DFT results

* amorphous As<sub>2</sub>Se<sub>3</sub> network, reaction As-As + H2 → As-H + H-As of one molecule with one As-As bond, at one 2.54 Å bond picked for a low transition state, with the attacked As bonded to 2 Se and 1 As, and the leaving As to 2 Se and 1 As at angles of 84° and 99° to the bond, before the molecule comes: r2SCAN+rVV10 (remark: a learned potential made the glass) Bader charge of the attacked As 0.36 e, Bader charge of the leaving As 0.33 e